Computed values

Task: estimate the DFT-r2SCAN result for Si7Ge2Sn5 (space group R3m) (at 1 GPa) (remark: doubtful: the gap is so narrow that the bands may be crossed or inverted).
Answer: calculated bandgap energy 0.08 eV

Q: What does DFT-r2SCAN give for Fe2Co3Pt4 (space group C2/m)?
A: The calculated bandgap energy is 0.00 eV.

Task: estimate the HSE06+D3 result for KSbI4 (space group C2/m) (+1.5% equibiaxial strain in (100)).
Answer: calculated bandgap energy 1.97 eV

Task: estimate the DFT (LDA) result for Mn3CoPtNi (space group P4mm).
Answer: calculated bandgap energy 0.00 eV